Calculated properties

Compound & System & Method & Remark & Segregation energy from the film's middle (negative if favorable) [eV per Ba] \\
\hline
unsupported 6-cation-layer (001) slab cleaved from ferroelectric o-Hf$_{0.5}$Zr$_{0.5}$O$_{2}$ (Pca21) & polar axis ∥ c, Hf–Zr alternating planes, 1×2 cell, 2(OH⁻ on +P face + H⁺ on −P face), 1 Ba on Hf and 1 V_O per 53 Å² cell, dopants at the −P surface, in its outermost cation layer & LDA on r²SCAN+rVV10 geometries & the same calculation in r2SCAN+rVV10 missed its lab check; includes a rearrangement of a face with the dopants in the middle & -2.485 \\